| compound | space group | system | functional | E_vac − EF [eV] |
|---|---|---|---|---|
| NiPt (11-20) surface | R-3m | slab thickness = 6.7 Å | PBEsol | 4.89 |